DFT results

Q: What does r2SCAN with semicore states give for an O atom (bonded to 3 Ga at 1.86 to 1.95 Å) in a-GaZnO (Ga:Zn = 5:1) (sample 7, generated by quenching, no defect introduced) (remark: such values missed their lab check; a learned potential made the glass)?
A: The C_Q(¹⁷O) is 6.34 MHz.

Q: What does RPBE//rev-vdW-DF2 give for AlH(CH₃) adsorbed on an Al/Ni-terminated NiAl(110) slab already carrying 1.2 iPr-amd per nm² (1.64 nm² cell, iPr-amd: N,N'-diisopropylacetamidinate) (remark: the same calculation in rev-vdW-DF2 missed its lab check on clean surfaces; the clean surface's cell may differ in width)?
A: The shift in adsorption energy vs. the clean surface (positive if weaker) is 0.16 eV.

Q: What does PBEsol on HSE06 geometries give for the In_Si–Crᵢ complex in silicon (charge +1, spin 2, about Cs symmetry, nucleus: Si with 3 Si at 2.34 to 2.37 Å, 1 In at 2.58 Å and 1 Cr at 2.85 Å, 2.85 Å from the atom with the most spin)?
A: The Voronoi spin population of the atom is 0.069 electrons.

Q: What does ωB97M-V/SMD//B3LYP-D4 give for the aqueous oxidation of the Si-H bond of SiH-H on an edge of a ten-atom cage cut from silicon and capped with H, as on a (100) face (a cluster model of silicon) by peracetic acid with HF (3 more explicit waters, c(etchant) = 1 mol/L, etchant preassembled, oxidation in one step) (remark: this method missed its lab check)?
A: The gas-phase electronic contribution to ΔG‡ at 25 °C is 97.7 kJ/mol, the solvation contribution to the Gibbs free energy of activation (implicit solvent, 25 °C) is -12.8 kJ/mol, the ZPE part of the Gibbs barrier (25 °C) is -7.0 kJ/mol, the thermal enthalpy contribution to the Gibbs free energy of activation at 25 °C is 1.4 kJ/mol and the entropic barrier −TΔS‡ at 25 °C is 53.7 kJ/mol.

Q: What does r2SCAN give for the Sc_Hf–Hᵢ complex in hafnium oxide (Pca2₁) (charge 0, C1 symmetry, atom: the defect's H, with 1 O, 1 Sc and 1 Hf as neighbours)?
A: The largest eigenvalue of the on-site force-constant matrix (all other atoms held fixed) is 45.9 eV/Å², the middle eigenvalue of the on-site force-constant matrix with all other atoms held fixed is 2.76 eV/Å², the on-site force constant along the softest direction (all other atoms fixed) is 2.09 eV/Å² and the harmonic zero-point energy difference (H minus D) is 91 meV.

Task: estimate the HSE06-D3(BJ)//r2SCAN+rVV10 result for the etch step (*Ge)2(*GeBr)GeBr + HF(g) → (*Ge)2(*GeBr)GeF + HBr(g) (HF replacing Br) on bromine-passivated Ge(100)-2×1 surface with one bromine atom on each dimer atom (cell area 1.28 nm²) (remark: its k-points omit Γ, so the gap may be too wide).
Answer: E_LUMO of the reacted slab (E_vac = 0, any gas product removed) -4.75 eV

Q: What does optB88-vdW//rev-vdW-DF2 give for the H₂O* + F* → HF* + OH* step on the (111) surface of Pt (remark: not checked against measurements)?
A: The reaction energy E_rxn, non-interacting separate adsorbates is 0.13 eV.

Q: What does rev-vdW-DF2 give for the Si-terminated hexagonal MoSi₂(101̄1) surface with one Si atom 0.6 Å below it replaced by Mg (remark: this method missed its lab check on pure metals)?
A: The formation energy of substitutional Mg on the Si site (referenced to the elemental solids) is -0.03 eV and the energy change on moving the impurity to this site from an equivalent site 4.5 Å below the surface is -1.29 eV.